Simulation summary

- Y2Ni2Zn (space group C2/c): DFT-r2SCAN volume-specific absorption cross-section σ_abs/V of a small sphere in H₂O (400–700 nm) 17 μm²/μm³, volume-specific absorption cross-section σ_abs/V of a small sphere in H₂O (700–1350 nm) 5.0 μm²/μm³
- K3AgMg2F9 (space group No. 12): r²SCAN shifted to the HSE06 gap RI (long-wavelength limit) 1.48, optical permittivity ε_opt 2.19, refractive index n (λ = 589 nm) 1.50, optical birefringence (λ → ∞) 0.055, Δn at 589 nm 0.066, direct-transition absorption onset at α = 1 × 10⁴ cm⁻¹ 2.96 eV
- Y2CoAl3 (space group No. 166): DFT-r2SCAN ε′(633 nm) -2.8, ε″(633 nm) 19
- MgPt3(SO4)6 (space group No. 146): DFT-r2SCAN modulus of rigidity 30.8 GPa, E-modulus 76.9 GPa, Poisson ratio 0.25, ρ 4.49 g cm⁻³, bulk modulus 50.6 GPa, universal anisotropy factor AU 0.38